Simulation summary

Task: estimate the r2SCAN result for ordered CuIn0.5Ga0.5O2 (C2/m) (uniaxial [001] strain of +2%).
Answer: energy relative to the unstrained cell 2.711 meV/atom and uniaxial stress, positive in tension 3.519 GPa

Task: estimate the non-SCC DFTB (tight binding) result for 4H-SiC (P63mc) (+2.4% biaxial strain in the (0001) plane).
Answer: energy relative to the unstrained cell 17.31 meV/atom and mean in-plane stress, positive in tension 9.746 GPa

Q: What does PET-MAD-S 1.6 (machine-learned potential) give for N2VW (Imm2) (uniaxial [100] strain of -2%)?
A: The energy relative to the unstrained cell is 5.548 meV/atom and the uniaxial stress, positive in tension is -9.644 GPa.

Q: What does PBEsol give for NbV (Cmmm) (biaxial ε_∥ = +1.2%, (010) plane) (remark: doubtful: the smearing may have much effect on the result)?
A: The energy relative to the unstrained cell is 3.586 meV/atom.